With HSE06, we obtain for K<sub>2</sub>Na(SCN)<sub>3</sub> in R3 a theoretical bandgap energy of 5.46 eV.
Calculations on Tl2HgS2 in P21/c with HSE06 yield a theoretical bandgap energy of 1.53 eV.
Calculations on Li<sub>2</sub>VO<sub>2</sub>N in C2/m with HSE06 yield a theoretical bandgap energy of 3.03 eV.
Calculations on Rb<sub>2</sub>CaSnF<sub>6</sub> in R-3 with r²SCAN yield a theoretical bandgap energy of 4.40 eV.
Calculations on Li₂MgSiTe₄ in I4̄2m with r²SCAN+rVV10 yield a theoretical bandgap energy of 1.81 eV.
With r²SCAN, we obtain for PaScTc<sub>2</sub> in Fm-3m a theoretical bandgap energy of 0.00 eV.
Calculations on NaAuTe in Pnma with HSE06 with spin-orbit coupling yield a theoretical bandgap energy of 1.74 eV.
Calculations on K<sub>4</sub>Li<sub>3</sub>Be<sub>3</sub>(BF<sub>4</sub>)F<sub>12</sub> in P-43n with PBEsol yield a theoretical bandgap energy of 6.95 eV.